Within r2SCAN+D3(BJ)-ATM, tetragonal CaSc₂In₃ in P4/mmm is found to have a density of states within about 0.2 eV of the Fermi energy of 0.682 states/eV per atom.
monoclinic ordered CdS₀.₅Te₀.₅ in Pm was studied in DFT-r2SCAN, where its computed max. energy gap near E_F equals 0.536 eV and its computed energy gap between occupied and unoccupied states equals 0.536 eV.
tetragonal InAsO₄ (indium(III) arsenate) in I4₁/amd was studied in MACE-MPA-0+D3(BJ) (machine-learned potential), where its B_0 equals 134 GPa.
The (10-11) facet of rhombohedral Mg₂Hf₂Pt₃ in R-3m (3.9 Å thick layer) was studied in DFT-r2SCAN, where its WF equals 3.22 eV.
Within PET-OMat-S (machine-learned potential), monoclinic ordered HfTe₀.₇₅Se₀.₂₅ in C2 is found to have a shear sound speed (polycrystalline) of 2.300 km s⁻¹ and a θ_D from the mean sound velocity of 269.8 K.
orthorhombic YWO₄ in Cmmm was studied in DFT-r2SCAN, where its a equals 6.800 Å, its unit cell dimension b equals 6.941 Å and its c-axis lattice parameter equals 3.299 Å.
Within PBE0-1/3, Mg3Cd2Zn3O8 in P3m1 is found to have a computed max. energy gap near E_F of 3.704 eV and a computed energy gap between occupied and unoccupied states of 3.704 eV.
tetragonal YLu₃Cu₄C₄ in I-42m was studied in DFT-PBEsol, where its ΔH_f equals -0.19 eV per atom.
The (001) facet of orthorhombic TiTaMo₂ in Cmcm (4.5 Å thick layer) was studied in DFT-PBEsol, where its WF equals 4.61 eV.
rhombohedral NaBa₃SrTa₃O₁₂ in R-3m was studied in DFT-PBEsol, where its ΔH_f equals -2.97 eV per atom.
Within PET-OMAD-S (machine-learned potential), tetragonal Ta₄Pt in I4/m is found to have a ΔH_f of -0.26 eV per atom.
Within DFT-HSE06, a neutral Ti vacancy defect (Vac_Ti) in trigonal Li₂TiN₂ in P-3m1 (supercell size: 45 atoms) is found to have a computed max. energy gap near E_F of 1.046 eV, a computed energy gap between occupied and unoccupied states of 0.000 eV, a net spin magnetization integrated over the cell of 4 μ_B and a largest local spin magnetic moment μ_spin of 0.431 μ_B.